SrCa12Bi4Se2Br10 (space group I4/mmm, no. 139)
functional: DFT-r2SCAN
density: 4.14 g/cc
energy relative to competing phases: 41 meV atom⁻¹
cohesive energy Ec: 3.74 eV/atom

Ti40CuC15N20 (space group P-1, no. 2), spin polarization neglected
functional: DFT-r2SCAN
density: 5.14 g/cc
cohesive energy Ec: 6.72 eV/atom
density of states at the Fermi level: 0.314 per eV per atom

BiHf23O48 (space group Cm, no. 8)
functional: DFT-r2SCAN
density: 10.45 g/cc
energy relative to competing phases: 55 meV atom⁻¹
cohesive energy Ec: 7.59 eV/atom

Ag3TaTe4 (space group P-43m, no. 215)
functional: r²SCAN+rVV10
density: 6.55 g/cc
energy relative to competing phases: -5 meV atom⁻¹
cohesive energy Ec: 3.67 eV/atom

La5V2O12 (space group C2, no. 5)
functional: r²SCAN+U
density: 5.73 g/cc
energy relative to competing phases: 26 meV atom⁻¹

Mg20Sb13 (space group P-3)
functional: r²SCAN+rVV10
density: 4.04 g/cc
energy relative to competing phases: 31 meV atom⁻¹
cohesive energy Ec: 2.66 eV/atom
density of states at the Fermi level: 0.17 per eV per atom

CsScZr2N4 (space group P63/mmc, no. 194)
functional: r²SCAN+rVV10
density: 6.00 g/cc
cohesive energy Ec: 6.21 eV/atom

SiPN3 (space group Cc, no. 9)
functional: DFT-r2SCAN
density: 2.99 g/cc
energy relative to competing phases: 8 meV atom⁻¹
cohesive energy Ec: 5.30 eV/atom

Pd3Ag2Au4 (space group P31m, no. 157)
functional: DFT-r2SCAN
density: 14.75 g/cc
energy relative to competing phases: 39 meV atom⁻¹
cohesive energy Ec: 3.59 eV/atom
density of states at the Fermi level: 0.38 per eV per atom

ScAlTe3 (space group Cmc21, no. 36)
functional: DFT-r2SCAN
density: 4.63 g/cc
energy relative to competing phases: 1 meV atom⁻¹
cohesive energy Ec: 3.89 eV/atom

Nb4VBi2 (space group I4/mmm, no. 139)
functional: DFT-r2SCAN
density: 9.20 g/cc
energy relative to competing phases: 89 meV atom⁻¹
cohesive energy Ec: 4.97 eV/atom
density of states at the Fermi level: 0.67 per eV per atom

GdIn3Ga8F36 (space group P321)
functional: DFT-r2SCAN
density: 4.71 g/cc
energy relative to competing phases: 33 meV atom⁻¹
cohesive energy Ec: 4.34 eV/atom

Ba6Mg2MnZrMo2O18 (space group I4/mmm)
functional: r²SCAN+U
density: 6.23 g/cc

Sc5O2 (space group C2/c)
functional: DFT-r2SCAN
density: 3.64 g/cc
energy relative to competing phases: 47 meV atom⁻¹
cohesive energy Ec: 5.48 eV/atom
density of states at the Fermi level: 0.17 per eV per atom

ScB2C (space group Pbam)
functional: DFT-r2SCAN
density: 3.51 g/cc
energy relative to competing phases: 19 meV atom⁻¹
cohesive energy Ec: 6.66 eV/atom
density of states at the Fermi level: 0.20 per eV per atom

Cu4In3Si4BS16 (space group P-4)
functional: DFT-r2SCAN
density: 3.57 g/cc
energy relative to competing phases: 40 meV atom⁻¹
cohesive energy Ec: 4.02 eV/atom

Lu7Pd6 (space group Pmm2, no. 25)
functional: r²SCAN+rVV10
density: 11.51 g/cc
energy relative to competing phases: 59 meV atom⁻¹
cohesive energy Ec: 5.34 eV/atom
density of states at the Fermi level: 0.52 per eV per atom

As6O4Se5 (space group Pmn21, no. 31)
functional: r²SCAN+rVV10
density: 4.35 g/cc
energy relative to competing phases: 54 meV atom⁻¹
cohesive energy Ec: 3.48 eV/atom

Mg4InGa7Te16 (space group P1)
functional: DFT-r2SCAN
density: 4.93 g/cc
energy relative to competing phases: 11 meV atom⁻¹
cohesive energy Ec: 2.93 eV/atom

Nd2LuPt2 (space group R-3, no. 148)
functional: DFT-r2SCAN
density: 11.25 g/cc
energy relative to competing phases: 17 meV atom⁻¹
density of states at the Fermi level: 0.85 per eV per atom

LiZn5Ni24O30 (space group C2/m, no. 12)
functional: r²SCAN+U
density: 6.69 g/cc
energy relative to competing phases: 26 meV atom⁻¹
density of states at the Fermi level: 0.16 per eV per atom

BaCaNI (space group R3m, no. 160)
functional: DFT-r2SCAN
density: 4.90 g/cc
energy relative to competing phases: 106 meV atom⁻¹
cohesive energy Ec: 3.83 eV/atom

Ca2PtAsTe (space group P63/mmc, no. 194)
functional: DFT-r2SCAN
density: 6.25 g/cc
energy relative to competing phases: 59 meV atom⁻¹
cohesive energy Ec: 4.40 eV/atom
density of states at the Fermi level: 0.42 per eV per atom

LiVO3 (space group C2/c, no. 15)
functional: DFT-r2SCAN
density: 2.73 g/cc
energy relative to competing phases: -7 meV atom⁻¹
cohesive energy Ec: 5.48 eV/atom
measured: density 3.005 g/cm³ (single crystal, Archimedes)

GeV2MoO10 (space group P-1, no. 2)
functional: r²SCAN+U
density: 3.46 g/cc
energy relative to competing phases: 19 meV atom⁻¹

BaRuO3 (space group Cmcm, no. 63)
functional: DFT-r2SCAN
density: 6.83 g/cc
energy relative to competing phases: 141 meV atom⁻¹
cohesive energy Ec: 5.28 eV/atom

KBaHgSeSF (space group Pmmn, no. 59)
functional: r²SCAN+rVV10
density: 5.50 g/cc
energy relative to competing phases: 49 meV atom⁻¹
cohesive energy Ec: 3.65 eV/atom

pyrite-type PbO2 (space group Pa-3)
functional: DFT-r2SCAN
density: 10.28 g/cc
energy relative to competing phases: 35 meV atom⁻¹
cohesive energy Ec: 3.76 eV/atom
density of states at the Fermi level: 0.04 per eV per atom
measured: PbO2 (P42/mnm): cohesive energy 970.7 kJ/mol (298 K); PbO2 (plattnerite, P42/mnm): density 9.375 g/cm³ (given as specific gravity)

LaRh (space group P63/mmc, no. 194)
functional: DFT-r2SCAN
density: 8.11 g/cc
energy relative to competing phases: -79 meV atom⁻¹
cohesive energy Ec: 5.49 eV/atom
density of states at the Fermi level: 0.32 per eV per atom

Nb4Pt4In3Ga (space group Pmm2, no. 25)
functional: r²SCAN+rVV10
density: 12.67 g/cc
energy relative to competing phases: 152 meV atom⁻¹
cohesive energy Ec: 5.67 eV/atom
density of states at the Fermi level: 0.60 per eV per atom

MoTe2O7 (space group P21/c, no. 14)
functional: DFT-r2SCAN
density: 4.97 g/cc
energy relative to competing phases: 51 meV atom⁻¹
cohesive energy Ec: 4.43 eV/atom

Y6MoSb2 (space group P-62m, no. 189)
functional: DFT-r2SCAN
density: 5.72 g/cc
energy relative to competing phases: 32 meV atom⁻¹
cohesive energy Ec: 4.55 eV/atom
density of states at the Fermi level: 0.50 per eV per atom